{"formula": "InAl2P2Sb", "sg": "I-4m2", "xc": "PET-OMat-S (machine-learned potential)", "single-crystal elastic constant C44 [GPa]": 42.37, "Voigt-Reuss-Hill Poisson ratio ν_VRH": 0.270, "empirically estimated Vickers hardness [GPa]": 4.988, "polycrystalline longitudinal sound velocity [km s⁻¹]": 5.241, "S-wave velocity of the polycrystalline material [km s⁻¹]": 2.942, "Debye temperature derived from elastic moduli [K]": 330.9}
{"formula": "Li4SrSb2", "sg": "R-3m", "xc": "PET-OMAD-S (machine-learned potential)", "single-crystal elastic constant C44 [GPa]": 15.64, "Voigt-Reuss-Hill Poisson ratio ν_VRH": 0.194, "polycrystalline longitudinal sound velocity [km s⁻¹]": 4.007, "S-wave velocity of the polycrystalline material [km s⁻¹]": 2.469, "Debye temperature derived from elastic moduli [K]": 287.5}
{"formula": "Cu3Ge", "sg": "Pm-3m", "xc": "DFT-LDA", "single-crystal elastic constant C44 [GPa]": 62.20, "Voigt-Reuss-Hill Poisson ratio ν_VRH": 0.355, "polycrystalline longitudinal sound velocity [km s⁻¹]": 5.034, "S-wave velocity of the polycrystalline material [km s⁻¹]": 2.389, "Debye temperature derived from elastic moduli [K]": 350.2}
{"formula": "Y3Zn2Al", "sg": "P4/mmm", "xc": "SevenNet-0 (machine-learned potential)", "single-crystal elastic constant C44 [GPa]": 23.26, "Voigt-Reuss-Hill Poisson ratio ν_VRH": 0.352, "polycrystalline longitudinal sound velocity [km s⁻¹]": 4.169, "S-wave velocity of the polycrystalline material [km s⁻¹]": 1.994, "Debye temperature derived from elastic moduli [K]": 234.2}
{"formula": "TiMo3N4", "sg": "P-6m2", "xc": "PET-OMAD-S (machine-learned potential)", "single-crystal elastic constant C44 [GPa]": 213.7, "Voigt-Reuss-Hill Poisson ratio ν_VRH": 0.235, "polycrystalline longitudinal sound velocity [km s⁻¹]": 8.383, "S-wave velocity of the polycrystalline material [km s⁻¹]": 4.934, "Debye temperature derived from elastic moduli [K]": 763.3}
{"formula": "GaAl4P5", "sg": "I-4m2", "xc": "GFN1-xTB (tight binding)", "single-crystal elastic constant C44 [GPa]": 49.33, "Voigt-Reuss-Hill Poisson ratio ν_VRH": 0.265, "empirically estimated Vickers hardness [GPa]": 5.726, "polycrystalline longitudinal sound velocity [km s⁻¹]": 6.812, "S-wave velocity of the polycrystalline material [km s⁻¹]": 3.855, "Debye temperature derived from elastic moduli [K]": 458.0}
{"formula": "Ca2IrB", "sg": "R3m", "xc": "SevenNet-l3i5 (machine-learned potential)", "single-crystal elastic constant C44 [GPa]": 4.61, "Voigt-Reuss-Hill Poisson ratio ν_VRH": 0.337}
{"formula": "CsZnInF6", "sg": "P312", "xc": "SevenNet-l3i5 (machine-learned potential)", "single-crystal elastic constant C44 [GPa]": 9.73, "Voigt-Reuss-Hill Poisson ratio ν_VRH": 0.328, "polycrystalline longitudinal sound velocity [km s⁻¹]": 3.343, "S-wave velocity of the polycrystalline material [km s⁻¹]": 1.692, "Debye temperature derived from elastic moduli [K]": 208.2}